LiCrPBr(112̄0) (space group P3m1), t_film = 7.0 Å
functional: r²SCAN
maximum site-projected spin moment: 3.649 Bohr magnetons

MgHg₄Te₅ (space group I4̄m2)
functional: GGA-PBEsol
formation energy from the elements: -0.27 eV atom⁻¹

HfTiAs₂Br₂ (space group Pm), isolated sheet, layer number N = 1
functional: rVV10
remark: doubtful
conduction band minimum below the vacuum level: 3.87 eV

ilmenite-type MgSnO₃(0001) (space group R3̄), t_film = 18.8 Å
functional: revTPSS
conduction band minimum below the vacuum level: 3.15 eV

In2Al2GaAs5 (space group C2)
functional: vdW-DF
energy of mixing ΔE_mix (reference states: In₂Ga₃As₅ and In₂Al₃As₅, both in space group C2): 1.715 meV atom⁻¹

MgZn₃O₄ (space group R3m)
functional: r²SCAN
formation energy from the elements: -1.93 eV atom⁻¹

BiSbSTe₂ (space group R3m), isolated sheet, 2L
functional: PBE+D3(BJ)
⟨dNN⟩: 2.924 angstrom
distance between the outermost atomic planes: 16.97 angstrom
mean layer spacing: 9.748 angstrom

LiMoC₂(112̄0) (space group R3̄m), t_film = 9.2 Å
functional: GGA-PBEsol
work function: 4.60 eV

CaLaCd₂(110) (space group Fm3̄m), t_film = 5.4 Å
functional: PET-OMAD-S (machine-learned potential)
surface energy γ: 0.64 J m⁻²

chalcopyrite AgGaSe₂(110), t_film = 4.2 Å
functional: GGA-PBEsol
ionization potential: 6.01 eV

LaYO2I2 (space group Imma)
functional: LDA
formation energy from the elements: -3.14 eV atom⁻¹

Sn₃GeO₈ (space group Cmmm), neutral Hᵢ center, supercell of 24 atoms
functional: GGA-PBE
maximum displacement of a host atom from its unrelaxed position: 0.289 angstrom

CaPbHf₂O₆ (space group Pmm2)
functional: GGA-PBEsol
remark: doubtful
formation energy from the elements: -2.92 eV atom⁻¹

TiVO4 (space group Pmn21), (100) surface, 7.3 Å film
functional: GGA-PBE
conduction band minimum below the vacuum level: 4.20 eV

Mg₃P₂(111) (space group Pn3̄m), t_film = 3.5 Å
functional: revPBE+D3
calculated direct band gap: 1.317 eV
measured: bulk Mg3P2 (Ia-3): band gap = 1.6 eV (approximate value)

TiGeSi (space group P2₁/c)
functional: GGA-PBE
electronic DOS in a window of about ±0.4 eV centered on the Fermi energy: 0.347 states/eV per atom

As₄P₃Br₃, isolated sheet
functional: GGA-PBE
remark: doubtful
ionization potential: 5.40 eV

WMo₂(010) (space group Fmmm), t_film = 8.9 Å
functional: PET-OMat-S (machine-learned potential)
surface energy γ: 2.92 J m⁻²

theta-Al₂Cu
functional: MACE-MPA-0 (machine-learned potential)
formation energy from the elements: -0.15 eV atom⁻¹
measured: formation enthalpy = -9.75 kcal/mol (298 K)

InGaAl₂N₄(112̄0) (space group P3m1), t_film = 8.1 Å
functional: LDA
ionization potential: 5.76 eV

HfZr₂CN₂(001) (space group Immm), t_film = 4.9 Å
functional: GGA-PBE
surface energy γ: 2.45 J m⁻²

ZrSnS₄ (space group P2/m), isolated sheet, 2L
functional: rev-vdW-DF2
conduction band minimum below the vacuum level: 6.64 eV

4H-Ag(0001) (space group P6₃/mmc), t_film = 7.3 Å
functional: GGA-PBE
remark: doubtful: the k-mesh, or the interpolation on it, may be too coarse
work function: 4.45 eV
measured: Ag (phase not stated): work function = 4.26 eV (relatively uncertain, photoemission)

HfSc₃N₄ (space group Pm3̄m), O_N center (next to 2 Hf and 4 Sc), 1-in-16 replacement
functional: r²SCAN
substitution energy: -2.01 eV